Calculated properties

| formula | symmetry | case | theory | substitution energy E_sub [eV] |
|---|---|---|---|---|
| tetragonal TiPd | No. 123 | Co_Pd center, 1 in 16 | r2SCAN | 0.9 |
| hexagonal LaZrNi₄Ga₂ | No. 187 | Sn_Ga center, 1 in 8 | PET-OMAD-S (machine-learned potential) | 0.1 |